Simulation summary

ordered Zn0.625Cd0.375S (Cm, No. 8); MACE-MPA-0 (machine-learned potential); mixing energy relative to ZnS and CdS in the P63mc structure 16.43 meV per atom
Zn3Cd5S8 (Cm); DFT-HSE06 (remark: doubtful: it includes the strain energy of another functional's geometry); mixing energy relative to ZnS and CdS in the P63mc structure 15.96 meV per atom